DFT results

Compound; Case; Method; Remark; Vertical excitation energy from the defect level to the CBM, initial charge state -3 [eV]
monoclinic hafnia; Mo_Hf center, μ_tot(q = -2) = 2 μB, μ_tot(q = -3) = 1 μB; hybrid DFT (HSE06); "one charge is never the lowest (negative U); such energies were too low in their lab check"; 1.45